Calculated properties

The reaction Hf-O + H2 → Hf-H + H-O of one molecule with one Hf-O bond in HfO2 (amorphous) (prior to adsorption, one representative bond of length 2.2 Å between the Hf to be attacked (bound to 8 O) and the leaving O (bound to 3 Hf, at 103° and 144° to the bond)) was studied in r²SCAN+rVV10 (remark: a learned potential made the glass), where its QTAIM charge of the attacked Hf center equals 2.68 e and its AIM charge on the departing oxygen atom equals -1.30 e. The reaction Hf-N + HF → Hf-F + H-N of one molecule with one Hf-N bond in Hf2Si2O5N2 (amorphous) (at one 2.12 Å bond picked for a low product, with the attacked Hf bonded to 3 N and 3 O, and the leaving N to 2 Si and 1 Hf at angles of 121° and 123° to the bond, in the product) was studied in r²SCAN+rVV10 (remark: a learned potential made the glass; other bonds change too; the molecule splits at another bond first; the attacked bond doesn't fully break), where its QTAIM charge of the attacked Hf center equals 2.57 e, its AIM charge on the departing nitrogen atom equals -1.97 e, its QTAIM charge of the molecule's F atom equals -0.81 e and its Bader effective charge of the H atom that undergoes transfer equals 0.45 e.